Within r2SCAN+rVV10, TiCd3 (space group P-6m2) is found to have a crystallographic density D_x of 8.07 g/cc, an atomization energy per atom of 2.21 eV per atom and a density of states at the Fermi level of 0.412 per eV per atom.
GdAgHg22Cd8S32 (space group P-42m) was studied in r2SCAN+rVV10, where its compression modulus equals 61 GPa.